DFT results

We ran HSE06 on Cd5HgS4Se2 (P3m1) and found that its theoretical VBM–CBM gap is 1.4 eV.
We ran HSE06 on Al2AsSb (R3m) (+1% uniaxial strain along [0001]) and found that its theoretical VBM–CBM gap is 1.1 eV.